First-principles data

RPBE//rev-vdW-DF2 predicts that the reaction AlH3(N(CH3)3)* → AlH2(N(CH3)3)* + H* on Al-terminated Al3Ti(110) precovered with 10.0 Cl per nm² (1.4 nm² cell) (remark: the layer has a lower arrangement that the search missed; the surface itself rearranges; the layer rearranges into a higher form than its reference, and a lower one may exist; may include a further rebuilding of the surface; any barrier to entering the layer is left out; no saddle, and the path may rise further) has a top of the proposed energy profile, with the gas-phase reactant as the zero of energy of 0.78 eV.

RPBE//rev-vdW-DF2 predicts that dissociation of adsorbed Si2Cl6 into 2 adsorbed SiCl3 on the Si-terminated NbSi2(10-12) surface precovered with 13.7 F per nm² (cell cross-section 1.53 nm^2) (remark: the barrier may be too high, as the path starts above the reactants' lowest state; the surface itself rearranges; the layer rearranges into a higher form than its reference, and a lower one may exist; may include a further rebuilding of the surface; no saddle, and the path may rise further) has a top of the proposed energy profile, with the gas-phase reactant as the zero of energy of 3.86 eV.

rev-vdW-DF2 gives the reaction AlH3(N(CH3)3)* → AlH3* + N(CH3)3* on Al/Sc-terminated Al3Sc(111) precovered with 3.0 (Cp) per nm² (cell cross-section 2.03 nm^2) (remark: this method missed its lab check on clean surfaces' barriers; may include a further rebuilding of the surface; no saddle was found on the path) a top of the proposed energy profile, with the gas-phase reactant as the zero of energy of -0.66 eV.

r²SCAN+rVV10//rev-vdW-DF2 gives Al(CH3)2Cl* → Al(CH3)2* + Cl* on Al/Ni-terminated NiAl(110) with 7.5 Cl per nm² already adsorbed (cell cross-section 0.94 nm^2) (remark: the same calculation in rev-vdW-DF2 missed its lab check on clean surfaces' barriers; no saddle was found on the path) a top of the proposed energy profile, with the gas-phase reactant as the zero of energy of 0.55 eV and a shift in the gas-referenced energy maximum of the proposed path relative to the clean surface of 1.70 eV.

rev-vdW-DF2 predicts that the reaction Ta(CH3)3Cl2* → Ta(CH3)3Cl* + Cl* on Si-terminated TaSi2(10-12) precovered with 7.9 Cl per nm² (1.53 nm² cell) (remark: this method missed its lab check on clean surfaces' barriers; the layer has a lower arrangement that the search missed; the surface itself rearranges; counts from the reactant's rearranged layer; the top may be too high, as its layer is in a higher form than the reactant's; may include a further rebuilding of the surface; no saddle was found on the path) has a top of the proposed energy profile, with the gas-phase reactant as the zero of energy of 0.80 eV.

rev-vdW-DF2 predicts that the reaction Cu(hfac)(vtms)* → Cu(hfac)* + vtms* on Al-terminated θ-CuAl2(001) precovered with 5.5 C2H5 per nm² (1.83 nm² cell, hfac: hexafluoroacetylacetonate, vtms: vinyltrimethylsilane, SiC5H12) (remark: this method missed its lab check on clean surfaces' barriers; the surface itself rearranges; no saddle was found on the path) has a top of the proposed energy profile, with the gas-phase reactant as the zero of energy of 0.38 eV.

rev-vdW-DF2 gives the reaction Al(C2H5)3* → Al(C2H5)2* + C2H5* on the Al/Ir termination of IrAl(110) precovered by CH2CHCH2 at 2.9 per nm² (cell cross-section 1.02 nm^2) (remark: this method missed its lab check on clean surfaces' barriers; the barrier may be too high, as the path starts above the reactants' lowest state; the layer rearranges into a higher form than its reference, and a lower one may exist; no saddle was found on the path) a top of the proposed energy profile, with the gas-phase reactant as the zero of energy of 0.02 eV.

r²SCAN+rVV10//rev-vdW-DF2 gives the elementary step SiI3N(C(CH3)(NCH3))(CH3)* → I* + SiI2N(C(CH3)(NCH3))(CH3)* on Sc/Si-terminated ScSi(010), axis setting c < a < b (remark: the same calculation in rev-vdW-DF2 missed its lab check; it probably has a faster way to split; no saddle, as the path falls straight to the products; a reactant or product has no intact minimum; further bonds break past the saddle) a top of the proposed energy profile, with the gas-phase reactant as the zero of energy of -1.63 eV.